Rb₃Au₃Sb₂(011̄5) surface in R3̄m, terminated by a half-occupied layer of Au, with Sb beneath, from the bulk band edges by HSE -> E_vac − E_VBM 3.66 eV